Calculated properties

Calculations on the reaction O-H* + O-HfI3* → (O)2HfI2* + HI (later ligand exchange; following O-H* + HfI4 → O-HfI3* + HI; the grafted Hf is bonded to two O and one OH of the surface) on hydroxylated monoclinic HfO2(-111) with 2.3 terminal and 2.3 bridging OH/nm² (1.31 nm² cell) with transition-state theory on ωB97M-V//r2SCAN+rVV10 (remark: r2SCAN+rVV10 missed its lab check on barriers; the products lie above the transition state) yield a log₁₀ of the first-order rate constant for barrier crossing at 100 °C, in s⁻¹ of -4.2, a log₁₀ of the first-order rate constant for barrier crossing at 200 °C, in s⁻¹ of -0.5, a log₁₀ of the first-order rate constant for barrier crossing at 300 °C, in s⁻¹ of 1.9 and a log₁₀ of the first-order rate constant for barrier crossing at 400 °C, in s⁻¹ of 3.6.
Calculations on the etch step *MoO + *O → MoO2(g) (the Mo is an adatom, and takes O from the terrace) on O-covered Mo(110) (8.0 O atoms per nm² on the terrace) (1.12 nm² cell) with transition-state theory on rev-vdW-DF2//r2SCAN+rVV10 (remark: not checked against measurements; the products lie above the transition state) yield a log10 of the barrier-crossing rate constant in s⁻¹ from the initial state, 25 °C of 4.4, a log10 of the barrier-crossing rate constant in s⁻¹ from the initial state, 250 °C of 8.2 and a log10 of the barrier-crossing rate constant in s⁻¹ from the initial state, 600 °C of 10.3.
Calculations on the reaction Br* + H* → HBr(g) (recombinative desorption) at two neighbouring top atoms (Ge-Br and Ge-H) on otherwise H-covered Si(111) (1.15 nm² cell) with transition-state theory on RPBE//r2SCAN+rVV10 (remark: r2SCAN+rVV10 missed its lab check on barriers; the products lie above the transition state) yield a log₁₀ of the first-order rate constant for barrier crossing at 400 °C, in s⁻¹ of -2.2, a log₁₀ of the first-order rate constant for barrier crossing at 600 °C, in s⁻¹ of 1.4, a log₁₀ of the first-order rate constant for barrier crossing at 800 °C, in s⁻¹ of 3.7 and a log₁₀ of the first-order rate constant for barrier crossing at 1000 °C, in s⁻¹ of 5.3.
With transition-state theory on HSE06-D3(BJ)//r2SCAN+rVV10, we obtain for the reaction Si-H* + Si2H6 → Si-SiH3* + SiH4 (ligand exchange on a hydrogen-ended surface) on Si(100)-(2×1), with one H on each dimer atom (1.18 nm² cell) (remark: not checked against measurements) a lg(k/s⁻¹) for passage over the barrier from the adsorbed state at 300 °C of -6.7 and a lg(k/s⁻¹) for passage over the barrier from the adsorbed state at 400 °C of -3.9.
With transition-state theory on r2SCAN+rVV10, we obtain for the reaction Ga(CH3)2* → GaCH3* + CH3* (decomposition of an adsorbed fragment; the group's CH3 moves to a surface Ga atom that is two bonds from its site, and its Ga atom bonds to a surface As atom that is bonded to its site) at a threefold atom at the trench's edge and the dimer atom that it bears (Ga-CH3 and As-Ga(CH3)2) on otherwise clean GaAs(001)-β2(2×4) (2.55 nm² cell) (remark: this method missed its lab check on barriers; the surface rearranged as it relaxed) a log₁₀ of the first-order rate constant for barrier crossing at 400 °C, in s⁻¹ of 3.6, a log₁₀ of the first-order rate constant for barrier crossing at 550 °C, in s⁻¹ of 5.2 and a log₁₀ of the first-order rate constant for barrier crossing at 700 °C, in s⁻¹ of 6.3.
Calculations on the reaction H* + H* → H2(g) (recombinative desorption) at neighbouring atoms of two dimers in one row (Si-H and Si-H) on H-terminated Si(001)-(2×1) with one subsurface C atom directly below the reaction site (2.36 nm² cell) with transition-state theory on ωB97M-V//r2SCAN+rVV10 (remark: r2SCAN+rVV10 missed its lab check on barriers) yield a log₁₀ of the first-order rate constant for barrier crossing at 400 °C, in s⁻¹ of -10.4, a log₁₀ of the first-order rate constant for barrier crossing at 600 °C, in s⁻¹ of -4.9, a log₁₀ of the first-order rate constant for barrier crossing at 800 °C, in s⁻¹ of -1.4 and a log₁₀ of the first-order rate constant for barrier crossing at 1000 °C, in s⁻¹ of 1.0.
With transition-state theory on r2SCAN+rVV10, we obtain for the reaction Hf-N-H* + WF6 → Hf-N-WF5* + HF (next cycle's ligand exchange; following N-H* + HfCl4 → N-HfCl3* + HCl and then N-HfCl3* + NH3 → N-HfCl2(NH2)* + HCl and then N-HfCl2(NH2)* + NH3 → N-HfCl(NH2)2* + HCl and then N-HfCl(NH2)2* + NH3 → N-Hf(NH2)3* + HCl; the grafted Hf is bonded to one N and two NH2 of the surface) on beta-Si3N4 (0001) surface, 6.0 NH2/nm² + 6.0 NH/nm² (1.50 nm² cell) (remark: this method missed its lab check on barriers; other bonds change too) a lg(k/s⁻¹), intermediate → TS, at 100 °C of 1.1, a lg(k/s⁻¹), intermediate → TS, at 200 °C of 3.7, a lg(k/s⁻¹), intermediate → TS, at 300 °C of 5.4 and a lg(k/s⁻¹), intermediate → TS, at 400 °C of 6.6.
Calculations on the reaction O-SiMe3* + H2O → O-H* + SiMe3(OH) (inhibitor's displacement; following O-H* + SiMe3(NMe2) → O-SiMe3* + HNMe2; the grafted Si is bonded to one O of the surface) on hydroxylated α-cristobalite SiO2(101) with 4.9 single silanols per nm² (1.63 nm² cell) with transition-state theory on RPBE//r2SCAN+rVV10 (remark: not checked against measurements) yield a common logarithm of the rate constant in s⁻¹ for the adsorbed reactant to cross the barrier at 300 °C of -4.0 and a common logarithm of the rate constant in s⁻¹ for the adsorbed reactant to cross the barrier at 400 °C of -1.6.
Calculations on the reaction Si2H6(g) → SiH3* + SiH3* (dissociative adsorption) at the two atoms of one dimer (bare Si and bare Si) on H-passivated Si(001)-2×1, except at the reaction site, with a single subsurface Sb atom just below that site (2.36 nm² cell) with transition-state theory on HSE06-D3(BJ)//r2SCAN+rVV10 (remark: r2SCAN+rVV10 missed its lab check on barriers; a lower path may exist) yield a common logarithm of the rate constant in s⁻¹ for the adsorbed reactant to cross the barrier at 800 °C of 4.9 and a common logarithm of the rate constant in s⁻¹ for the adsorbed reactant to cross the barrier at 1000 °C of 6.0.
Calculations on the reaction Sb (adatom) + As (top layer) → Sb (top layer) + As (adatom) (an adatom's exchange into the top layer) on clean Si(001)-2×1, with its top layer of As (2.36 nm² cell) with transition-state theory on RPBE//r2SCAN+rVV10 (remark: not checked against measurements; a lower path may exist) yield a log₁₀ of the first-order rate constant for barrier crossing at 400 °C, in s⁻¹ of 2.1, a log₁₀ of the first-order rate constant for barrier crossing at 600 °C, in s⁻¹ of 4.6, a log₁₀ of the first-order rate constant for barrier crossing at 800 °C, in s⁻¹ of 6.1 and a log₁₀ of the first-order rate constant for barrier crossing at 1000 °C, in s⁻¹ of 7.2.
Calculations on the reaction Mg(C5H5)2(g) + H* → MgC5H5* + C5H6(g) (exchange with a surface group; the molecule's C atom bonds to the surface group's H atom, and the rest of the molecule stays on the surface) at a surface P atom on GaP(001)-(2×2), H-covered (one H on each dimer, 1.18 nm² cell) with transition-state theory on HSE06-D3(BJ)//r2SCAN+rVV10 (remark: not checked against measurements) yield a common logarithm of the rate constant in s⁻¹ for the adsorbed reactant to cross the barrier at 400 °C of 5.1, a common logarithm of the rate constant in s⁻¹ for the adsorbed reactant to cross the barrier at 550 °C of 6.5 and a common logarithm of the rate constant in s⁻¹ for the adsorbed reactant to cross the barrier at 700 °C of 7.5.
Calculations on the reaction In (second layer) + Si (top layer) → In (top layer) + Si (second layer) (direct exchange between the top two layers; the two bonded atoms swap places directly, with no adatom or vacancy to help) on clean Si(001)-2×1 (2.36 nm² cell) with transition-state theory on RPBE//r2SCAN+rVV10 (remark: not checked against measurements; the surface rearranged as it relaxed) yield a log₁₀ of the first-order rate constant for barrier crossing at 400 °C, in s⁻¹ of 8.1, a log₁₀ of the first-order rate constant for barrier crossing at 600 °C, in s⁻¹ of 9.3, a log₁₀ of the first-order rate constant for barrier crossing at 800 °C, in s⁻¹ of 10.1 and a log₁₀ of the first-order rate constant for barrier crossing at 1000 °C, in s⁻¹ of 10.6.
With transition-state theory on ωB97M-V//r2SCAN+rVV10, we obtain for the reaction HfCl4 → HfCl3* + Cl* (dissociative adsorption) on bare α-Al2O3 surface with (0001) orientation (1.37 nm² cell) (remark: r2SCAN+rVV10 missed its lab check on barriers) a common logarithm of the rate constant in s⁻¹ for the adsorbed reactant to cross the barrier at 100 °C of 7.9, a common logarithm of the rate constant in s⁻¹ for the adsorbed reactant to cross the barrier at 200 °C of 8.9, a common logarithm of the rate constant in s⁻¹ for the adsorbed reactant to cross the barrier at 300 °C of 9.6 and a common logarithm of the rate constant in s⁻¹ for the adsorbed reactant to cross the barrier at 400 °C of 10.1.
Calculations on the etch step *RuO2F + *F → RuO2F2(g) (the Ru is an adatom, and takes F from the terrace) on Ru(0001) with 4.0 F per nm² on its terrace (1.01 nm² cell) with transition-state theory on rev-vdW-DF2//r2SCAN+rVV10 (remark: not checked against measurements; a higher saddle may lie on the way; a structure isn't fully relaxed; the path was followed in a higher electronic state; the products lie above the transition state) yield a log10 of the barrier-crossing rate constant in s⁻¹ at 25 °C of 0.5, a log10 of the barrier-crossing rate constant in s⁻¹ at 250 °C of 6.1 and a log10 of the barrier-crossing rate constant in s⁻¹ at 600 °C of 9.1.
With transition-state theory on ωB97M-V//r2SCAN+rVV10, we obtain for the reaction O-H* + BCl3 → O-BCl2* + HCl (first ligand exchange) on hydroxylated monoclinic ZrO2(-111) with 4.5 bridging OH/nm² (1.33 nm² cell) (remark: r2SCAN+rVV10 missed its lab check on barriers) a common logarithm of the rate constant in s⁻¹ for the adsorbed reactant to cross the barrier at 100 °C of -3.2, a common logarithm of the rate constant in s⁻¹ for the adsorbed reactant to cross the barrier at 200 °C of 0.2, a common logarithm of the rate constant in s⁻¹ for the adsorbed reactant to cross the barrier at 300 °C of 2.3 and a common logarithm of the rate constant in s⁻¹ for the adsorbed reactant to cross the barrier at 400 °C of 3.8.
Calculations on the reaction Cl* + H* → HCl(g) (recombinative desorption) at neighbouring atoms of two dimers in one row (Ge-Cl and Ge-H) on otherwise clean Ge(001)-2×1, with one B atom as the first atom's partner in its dimer (2.56 nm² cell) with transition-state theory on RPBE//r2SCAN+rVV10 (remark: r2SCAN+rVV10 missed its lab check on barriers; the products lie above the transition state) yield a log₁₀ of the first-order rate constant for barrier crossing at 300 °C, in s⁻¹ of 1.1, a log₁₀ of the first-order rate constant for barrier crossing at 400 °C, in s⁻¹ of 2.9 and a log₁₀ of the first-order rate constant for barrier crossing at 500 °C, in s⁻¹ of 4.2.
Calculations on the reaction Si2H6(g) → Si2H5* + H* (dissociative adsorption) at the two atoms of one dimer (bare Si and bare Si) on clean Si(001)-(2×1) with a subsurface Sn atom under the reaction site (2.36 nm² cell) with transition-state theory on rev-vdW-DF2//r2SCAN+rVV10 (remark: r2SCAN+rVV10 missed its lab check on barriers) yield a common logarithm of the rate constant in s⁻¹ for the adsorbed reactant to cross the barrier at 800 °C of 11.0 and a common logarithm of the rate constant in s⁻¹ for the adsorbed reactant to cross the barrier at 1000 °C of 11.2.
With transition-state theory on rev-vdW-DF2//r2SCAN+rVV10, we obtain for the reaction NH2* → NH* + H* (decomposition of an adsorbed fragment; the group's H moves to a surface N atom that is three or more bonds from its site, and its N atom bonds to a surface Ga atom that is two bonds from its site) at two bonded surface atoms (Ga-NH2 and N-H) on otherwise clean GaN(10-10) surface (1.32 nm² cell) (remark: r2SCAN+rVV10 missed its lab check on barriers) a lg(k/s⁻¹), intermediate → TS, at 700 °C of 6.0, a lg(k/s⁻¹), intermediate → TS, at 900 °C of 7.1 and a lg(k/s⁻¹), intermediate → TS, at 1100 °C of 8.0.
Calculations on the ligand transfer F* + AlCl(CH3)2 → Cl* + AlF(CH3)2, which hands Cl to a top Al atom (originally bonded to 4 F and 2 O) on amorphous AlOF (1.39 nm² cell) with transition-state theory on r2SCAN+rVV10 (remark: this method missed its lab check on barriers; a higher saddle may lie on the way; a lower path may exist; one site of one small amorphous model; the barrier may be largely the molecule's release from another site; the products lie above the transition state; the starting site has a lower form) yield a lg(k/s⁻¹) at 150 °C, reactant already adsorbed of -8.4, a lg(k/s⁻¹) at 250 °C, reactant already adsorbed of -4.4 and a lg(k/s⁻¹) at 350 °C, reactant already adsorbed of -1.8.
Calculations on the reaction Pb (adatom) + Ge (top layer) → Pb (top layer) + Ge (adatom) (an adatom's exchange into the top layer) on clean Si(001)-2×1, with its top layer of Ge (2.36 nm² cell) with transition-state theory on RPBE//r2SCAN+rVV10 (remark: not checked against measurements; a spin crossing wasn't calculated; a structure isn't fully relaxed; its electronic state is in doubt) yield a log₁₀ of the first-order rate constant for barrier crossing at 400 °C, in s⁻¹ of 3.7, a log₁₀ of the first-order rate constant for barrier crossing at 600 °C, in s⁻¹ of 5.9, a log₁₀ of the first-order rate constant for barrier crossing at 800 °C, in s⁻¹ of 7.2 and a log₁₀ of the first-order rate constant for barrier crossing at 1000 °C, in s⁻¹ of 8.2.
Calculations on the reaction As (adatom) + Ge (top layer) → As (top layer) + Ge (adatom) (an adatom's exchange into the top layer) on adsorbate-free Ge(001)-(2×1) (2.56 nm² cell) with transition-state theory on RPBE//r2SCAN+rVV10 (remark: not checked against measurements) yield a log₁₀ of the first-order rate constant for barrier crossing at 300 °C, in s⁻¹ of 4.7, a log₁₀ of the first-order rate constant for barrier crossing at 400 °C, in s⁻¹ of 5.8 and a log₁₀ of the first-order rate constant for barrier crossing at 500 °C, in s⁻¹ of 6.7.
With transition-state theory on RPBE//r2SCAN+rVV10, we obtain for the etch step *CuCl + *Cl → CuCl2(g) (the Cu is an adatom, and takes Cl from the terrace) on Cl-covered Cu(100) (1.0 Cl atoms per nm² on the terrace) (1.01 nm² cell) (remark: not checked against measurements; a higher saddle may lie on the way; the products lie above the transition state) a log10 of the barrier-crossing rate constant in s⁻¹ at 25 °C of 10.2, a log10 of the barrier-crossing rate constant in s⁻¹ at 250 °C of 11.3 and a log10 of the barrier-crossing rate constant in s⁻¹ at 600 °C of 11.9.
Calculations on the reaction O-H* + (O)2GaMe* → (O)3Ga* + CH4 (later ligand exchange; following O-H* + GaMe3 → O-GaMe2* + CH4 and then O-H* + O-GaMe2* → (O)2GaMe* + CH4; the grafted Ga is bonded to two O and two OH of the surface) on hydroxylated β-Ga2O3(010) surface (5.8 terminal OH nm⁻², 5.8 bridging OH nm⁻²) (1.37 nm² cell) with transition-state theory on rev-vdW-DF2//r2SCAN+rVV10 (remark: r2SCAN+rVV10 missed its lab check on barriers) yield a log₁₀ of the first-order rate constant for barrier crossing at 100 °C, in s⁻¹ of -6.8, a log₁₀ of the first-order rate constant for barrier crossing at 200 °C, in s⁻¹ of -2.7, a log₁₀ of the first-order rate constant for barrier crossing at 300 °C, in s⁻¹ of 0.0 and a log₁₀ of the first-order rate constant for barrier crossing at 400 °C, in s⁻¹ of 1.9.
With transition-state theory on HSE06-D3(BJ)//r2SCAN+rVV10, we obtain for the reaction SiH3* → SiH2* + H* (decomposition of an adsorbed fragment; the group's H moves to a surface Si atom that is three or more bonds from its site, and its Si atom bonds to a surface Si atom that is two bonds from its site) at the two atoms of one dimer (Si-SiH3 and Si-H) on otherwise clean Si(001)-2×1, with one P atom in the nearest like top site that isn't bonded to the site (2.36 nm² cell) (remark: r2SCAN+rVV10 missed its lab check on barriers; a bare dimer is flat rather than buckled in some state) a log₁₀ of the first-order rate constant for barrier crossing at 400 °C, in s⁻¹ of 5.0, a log₁₀ of the first-order rate constant for barrier crossing at 600 °C, in s⁻¹ of 6.7, a log₁₀ of the first-order rate constant for barrier crossing at 800 °C, in s⁻¹ of 7.8 and a log₁₀ of the first-order rate constant for barrier crossing at 1000 °C, in s⁻¹ of 8.5.
Calculations on the reaction Si2H5* → SiH* + SiH4(g) (elimination from an adsorbed fragment; the group's SiH3 leaves with one of its own H atoms) at two bonded surface atoms (Ge-Si2H5 and Ge-H) on otherwise H-terminated Ge(110) (1.36 nm² cell) with transition-state theory on ωB97M-V//r2SCAN+rVV10 with a CCSD(T) cluster correction (remark: not checked against measurements; the products lie above the transition state) yield a log₁₀ of the first-order rate constant for barrier crossing at 300 °C, in s⁻¹ of -3.8, a log₁₀ of the first-order rate constant for barrier crossing at 400 °C, in s⁻¹ of -1.3 and a log₁₀ of the first-order rate constant for barrier crossing at 500 °C, in s⁻¹ of 0.6.